| Compound | Symmetry | System | Functional | Remark | Mean Fermi velocity vF [×10⁵ m/s] |
|---|---|---|---|---|---|
| rutile TaO2 | P42/mnm | r2SCAN structure | HSE06 | the lattice has imaginary phonons at 295 K in one or more functionals | 7.77 |